Computed values

We ran r2SCAN+SOC on the (110) tetragonal RuPdGa₂ surface (P4/mmm) (4.3-Å-thick slab) and found that its surface formation energy is 1.58 J m⁻².
We ran r2SCAN on the (100) tetragonal FeCoGa surface (I4mm) (7.1-Å-thick slab) and found that its surface formation energy is 1.98 J m⁻².
We ran r2SCAN on a thin (010)-oriented layer of Pd₆AuZn₂ (film thickness ca. 11 Å, Miller indices {001} in the underlying tetragonal lattice, Pt substitution at the outermost Pd positions) and found that its work function Φ is 5.61 eV.
We ran PBEsol on a zinc atom occupying a gallium lattice site (Zn_Ga) in tetragonal FePt₉Ga₂ (P4/mmm) (on 1 of 8 sublattice sites) (remark: not the ground state) and found that its near-Fermi-level density of states (DOS, window half-width ≈ 0.4 eV) is 0.711 states/eV per atom, its spin polarization near EF is -0.52 %, its net magnetic moment of the simulation cell (spin only) is 18.36 μ_B and its maximum local spin moment is 3.356 μ_B.
We ran PBEsol+DMFT on monoclinic VPd₆Au₂ (C2/m) and found that its largest local d moment surviving at long times in the paramagnet is 1.398 μ_B, its maximum instantaneous local moment of a d shell is 2.281 μ_B and its mass enhancement m*/m is 1.776.
We ran PBEsol on the (101̄0) trigonal Mg₃Y₂Au₄ surface (P3̄m1) (16.4-Å-thick slab) (remark: doubtful: the cells may differ in a second way, such as a distortion that only some of them made, so their differences needn't come from the stated change) and found that its work function Φ is 3.46 eV.
When RhPt (I41/amd) is calculated with HSE12s, the near-Fermi-level density of states (DOS, window half-width ≈ 0.2 eV) is 1.141 states/eV per atom and the mean magnitude of the group velocity on the Fermi surface is 4.569 10⁵ m/s.
When an arsenic atom occupying a selenium lattice site (As_Se) (site 1 of 2) in monoclinic MgCd₇Se₃Te₅ (Cm) (on 1 of 6 sublattice sites) is calculated with GAM, the theoretical largest spacing between adjacent energy levels near the Fermi level is 0.454 eV and the theoretical occupied-unoccupied gap is 0.000 eV.